Computed values

Formula; Space group; Case; Functional; Remark; N↑ − N↓ in the atom's Voronoi cell [electrons]
HfO2; Pca21; F on O's site next to interstitial H, charge -1, spin 1/2, on the O site with 3 Hf at a mean 2.10 Å, about C1 symmetry, nucleus: Hf with 7 O at 2.03 to 2.26 Å, 5.88 Å from the atom with the most spin; PBEsol on HSE06 geometries; "this charge is never the stable one; the electron may be partly the host's own"; 0.011
4H-silicon carbide; #186; complex formed by a substitutional Be impurity at the Si site and a substitutional As impurity at the Si site, 4H polytype, charge 0, spin 1/2, on the hexagonal site of Si and the quasi-cubic site of Si, about C1 symmetry, nucleus: C with 3 Si at 1.86 Å, with the most spin; r²SCAN on HSE06 geometries; -; 0.543